In4Al2P3SbAs2 (space group R3) was studied in DFT (LDA) (remark: doubtful: it includes the strain energy of another functional's geometry), where its energy of mixing from In4Al2P3As3 and In4Al2P3Sb3 in the R3 structure equals 4.401 meV/atom.